DFT results

DFT-r2SCAN run on thallium cobalt protactinium sulfide TlCoPaS3 [#63] finished: spin polarisation of current = -100 %